First-principles data

With harmonic transition-state theory on rev-vdW-DF2, we obtain for the decomposition of surface-bound CH2N to surface-bound CH2 and nitrogen adatom on Ir(111) (remark: this method missed its lab check on barriers) a log10 of the rate constant of the forward reaction in s⁻¹ at 200 °C of -3.0, a log10 of the rate constant of the forward reaction in s⁻¹ at 300 °C of -0.1, a log10 of the rate constant of the forward reaction in s⁻¹ at 400 °C of 2.0 and a log10(k_rev/s⁻¹) at 300 °C, per site at unit coverages of 0.1. Calculations on gaseous Ir(NH2) (name: amidoiridium) with ωB97M-V//ωB97X-D3(BJ) (remark: not a one-electron transition, so may not be a spectrum's first strong band) yield a positive-ion energy change on relaxing from the neutral's geometry of 0.00 eV.